Al₁₈Ni₃Co₅ in No. 8 by r2SCAN meta-GGA => shear elastic modulus 97.9 GPa, Young's modulus E 238 GPa, lateral contraction ratio ν 0.22, mass density 4.50 g/cc, bulk modulus 139 GPa, universal anisotropic index 0.08